First-principles data

We ran r2SCAN+D4 on BiO(NO3) (space group Aem2) and found that its total magnetic moment per atom is 0.0 μB per atom.
We ran DFT (r2SCAN) on LaAgF4 (space group #174) and found that its V/N is 15 Å³/atom.
We ran r2SCAN+U+rVV10 on La4PdO8 (space group #65) and found that its total magnetic moment per atom is 0.0 μB per atom.
When AgIn3P2Te2 (space group #8) is calculated with DFT (r2SCAN), the total magnetic moment per atom is 0.0 μB per atom.
When ordered CdSn0.5Ge0.5As0.125P1.875 (space group #1) is calculated with r2SCANh, the calculated band gap is 1.5 eV.
We ran DFT (r2SCAN) on Sr4Ru4O11 (space group #6) and found that its ΔE_f is -2.0 eV per atom.
When La16Pd31B32C16Bi (space group #121) is calculated with DFT (r2SCAN), the density is 7.97 g/cm^3, the decomposition energy (negative if stable) is 68 meV/atom, the cohesive energy per atom is 5.88 eV per atom and the total DOS at the Fermi energy is 0.35 per eV per atom.
We ran DFT (r2SCAN) on Y2Zn15Al2 (space group #166) and found that its shear modulus G is 67 GPa and its E is 162 GPa.
When Sc2Ge3 (space group #71) is calculated with DFT (r2SCAN), the ΔE_f is -0.7 eV per atom.
We ran the study of doping limits (r2SCAN, against HSE06's band edges) on Bi4O7 (space group #2) and found that its E_F − E_V at the p-type doping limit is 0.62 eV.
When chalcopyrite CuAlS2 is calculated with DD-r2SCANH with spin-orbit coupling, the calculated band gap is 3.5 eV. As measured, it has a band gap of 3.49 eV (chalcopyrite, direct).
When orthorhombic ZnSnN2 (space group #33) (elements: metals) is calculated with DFT (r2SCAN), the lowest E_f (antisite pair) is 1.14 eV.
When Cd4Te3Se (space group Pmm2) is calculated with HSE06+D3, the ΔE_f is -0.5 eV per atom.
We ran r2SCAN+rVV10 on Ag2S (space group P212121) and found that its B_0 is 87 GPa.
When Cs2GeTe4 (space group #62) is calculated with r2SCAN+rVV10, the V/N is 40 Å³/atom.
When the ordered Hf0.2Ti0.8N (001) surface (space group #87) (slab: large) is calculated with DFT (r2SCAN), the r2SCAN E_ad(CO) is -0.768 eV.
When MgGe2O5 (space group #63) is calculated with DFT (r2SCAN), the V/N is 11 Å³/atom.
When NaTl3Se4 (space group #124) is calculated with DFT (r2SCAN), the B_0 is 26 GPa.
We ran DFT (r2SCAN) on the Zr4PdCu3 (110) surface (space group #25) and found that its WF is 4.0 eV.
When Ba3ZnAl4 (space group #186) (elements: metals) is calculated with DFT (r2SCAN), the lowest E_f (antisite pair) is -0.06 eV.
When TiCo (space group #221) is calculated with DFT (PBEsol), the V/N is 13 Å³/atom.
We ran DFT (r2SCAN) on Zr5Se4 (space group #87) and found that its V/N is 22 Å³/atom.
We ran HSE06+D3 on InS (space group #160) and found that its ΔE_f is -0.6 eV per atom. Measurements on InS (Pnnm) find a formation enthalpy of -138.1 kJ/mol (298.15 K).
We ran r2SCAN+rVV10 on CsCl-type TlI (space group #221) and found that its total magnetic moment per atom is 0.0 μB per atom.
When Zr6AlAs2 (space group #189) is calculated with DFT (r2SCAN), the B_0 is 124 GPa.
We ran DFT (PBEsol) on hexagonal Ta2N (space group #162) and found that its V/N is 13 Å³/atom.
We ran r2SCAN+rVV10 on Ca2AgO2Cl2 (space group #139) and found that its V/N is 17 Å³/atom.
When the Ir2Al3 (11-20) surface (space group #164) is calculated with DFT (r2SCAN), the surface energy γ is 1.8 J/m2.
When Mn2Al13 (space group #2) is calculated with DFT (r2SCAN), the spin polarization P of the electric current (P < 0 for minority spin) is 0.00 %, the smallest principal plasma frequency is 2.87 eV, the free-carrier plasma frequency along the direction where it is highest is 3.65 eV, the ρ × λ is 21.0 10⁻¹⁶ Ω m², the product of bulk resistivity and mean free path along the most favourable axis is 17.1 10⁻¹⁶ Ω m² and the resistivity–mean free path product along the least favorable axis is 26.0 10⁻¹⁶ Ω m².
We ran DFT (r2SCAN) on Sc2Mn3Si (space group P63/mmc) (no spin) and found that its calculated band gap is 0.0 eV.
When the NaNi4As3 (102) surface (space group #123) is calculated with the study of adsorption in HSE06+D4 (starting from r2SCAN's structures), the H adsorption energy (HSE06+D4) is 0.11 eV, the E_ads of CO (HSE06+D4) is -1.37 eV and the E_ads(H) − E_ads(CO) (HSE06+D4) is 1.48 eV.
When Ti47MoIn16 (space group Cm) is calculated with DFT (r2SCAN), the B_0 is 103 GPa.